Simulation summary

Crystal  Symmetry  System  Method  Remark  Result  experiment
tungsten molybdenum oxide WMoO6  Fm-3m, No. 225  (001)-plane biaxial strain: +1.2%  HSE06@PBE  doubtful: the smearing may have much effect on the result  calculated energy band gap 1.53 eV  -
Cr5P4I4  P3m1, No. 156  (0001)-plane biaxial strain: +1%  DFT-PBEsol  -  a-axis length 7.355 Å; cell parameter along the c axis 5.822 Å; crystallographic density Dx 5.428 g/cm³; mean nearest-neighbour distance 2.456 Å; smallest first-neighbour distance of chromium 2.317 Å; maximum first-shell bond length around chromium 2.753 Å  -
titanium disulfide (TiS2)  P-3m1, No. 164  (0001)-plane biaxial strain: +1%  DFT (LDA)  -  lowest zone-center optical phonon frequency (negative if imaginary) 165.9 cm-1  -
Sr4Nb2O9  P-3m1  -  DFT-r2SCAN  -  formation energy per atom -3.17 eV per atom  -
InS  Fm-3m  -  DFT-PBEsol  -  bulk modulus B 66 GPa  -
w-boron nitride  P63mc, No. 186  uniaxial strain ∥ [1-100]: -2.4%  GLLB-SC  -  hole effective mass mh* harmonically averaged over directions 0.690 m_e  -
cadmium zinc oxide Cd2Zn3O5  Immm, No. 71  at p = 4 GPa  DFT-PBE  -  calculated energy band gap 0.00 eV  Cd0.4Zn0.6O (alloy, wurtzite, P63mc): optical gap 2.95 eV (direct, electrodeposited polycrystalline film, optical transmission)
PbGeH8  Amm2  -  DFT-PBEsol  -  a-axis length 4.458 Å; unit-cell parameter b 4.100 Å; cell parameter along the c axis 10.58 Å; crystallographic density Dx 4.946 g/cm³; mean nearest-neighbour distance 1.106 Å  -
GeSi2O6  C2  +2.4% biaxial strain in the (001) plane  DFT-PBE  -  a-axis length 9.019 Å; unit-cell parameter b 5.125 Å; cell parameter along the c axis 5.525 Å; crystallographic density Dx 2.924 g/cm³; mean nearest-neighbour distance 1.646 Å; smallest first-neighbour distance of germanium 1.754 Å  -
Tl2BrCl  P4/mmm, No. 123  -  DFT-PBEsol  -  bulk modulus B 28 GPa  -
iridium platinum palladium silicide Ir2Pt3PdSi3  Amm2, No. 38  at the lattice parameters of Co2Pt3PdSi3  DFT-PBEsol  -  mean nearest-neighbour distance 2.395 Å; average distance from the Ir site to its 11 nearest neighbors 2.697 Å  -
cesium sodium bismuth iodide Cs2NaBiI6  P4/mmm, No. 123  67% unlike-species pairs, P4/mmm ordering  DFT-r2SCAN  -  crystallographic density Dx 4.384 g/cm³; mean nearest-neighbour distance 3.322 Å  -
BeTeO4  I-4, No. 82  -  DFT-PBEsol  doubtful  hole effective mass mh* harmonically averaged over directions 2.385 m_e  -
zirconium tungsten germanide ZrWGe  Ima2, No. 46  -  DFT-PBEsol  -  cell volume per atom 17.0 Å³ per atom  -
WTaS2Se2  P3m1, No. 156  at p = 2 GPa  DFT-r2SCAN  -  DOS near EF (about ±0.2 eV) 0.412 states/eV per atom  -
GeGa2S4  R-3m, No. 166  -  DFT (LDA)  -  DOS near EF (about ±0.2 eV) 0.159 states/eV per atom  -